Computed values

Crystal & Space group & System & Functional & Work function [eV] \\
\hline
HfNbInC & P-3m1, No. 164 & (11-20) face, 6.4 Å film & r²SCAN & 3.52 \\
Ti$_{5}$Ru$_{6}$As & - & (001)-oriented film, about 13 Å thick (on the ordered crystal's own axes), with Mn for the outermost Ti & GGA-PBEsol & 4.59 \\
TiCo$_{2}$NiSi$_{2}$ & P2$_{1}$/m, No. 11 & (010) face, 3.6 Å film & HSE06 & 4.45 \\
Fe$_{2}$CoB$_{2}$ & P4/mbm, No. 127 & (101) face, 3.8 Å film & PBEsol+SOC & 4.71 \\
ScMnPt$_{2}$ & I4/mmm, No. 139 & (100) face, 6.1 Å film & HSE06 & 4.03 \\
Pt4ZnAl3 & I4/mmm & (100) surface, 4.0 Å film & r2SCAN+SOC & 4.83 \\
Ag$_{2}$MoBr$_{6}$ & R-3, No. 148 & 2D sheet, 2 layers & r2SCAN+rVV10 & 6.37 \\
Ti4SnC2Se & P-6m2 & (11-20) surface, 4.8 Å film & r²SCAN & 3.80 \\
Ni$_{6}$Zn$_{2}$C & Fm-3m, No. 225 & (111) face, 8.3 Å film & HSE06 & 5.08 \\
ZrRh5Al4 & P4/mmm & (101) surface, 8.7 Å film & r²SCAN & 3.86 \\
Au3GeSb & P-1 & (100) surface, 8.5 Å film & MS-PBEl & 4.41 \\
TaPt5 & C2/m & (100) surface, 12.6 Å film & r²SCAN & 5.16 \\
La$_{3}$Au$_{2}$Si$_{4}$ & C2/m, No. 12 & (001) face, 8.3 Å film & HSE12 & 3.94 \\
Mg$_{2}$Pt$_{4}$Pd$_{2}$B & - & (101)-oriented film, about 9 Å thick ({111} on the underlying cubic axes), with Cd for the outermost Mg & LDA & 5.42 \\
Nb$_{2}$CrFe$_{3}$ & P6$_{3}$/mmc, No. 194 & (10-10) face, 12.5 Å film & GGA-PBEsol & 4.26 \\
GdPt$_{2}$Ge$_{2}$ & P4/nmm, No. 129 & (100) face, 6.4 Å film & GGA-PBEsol & 4.26 \\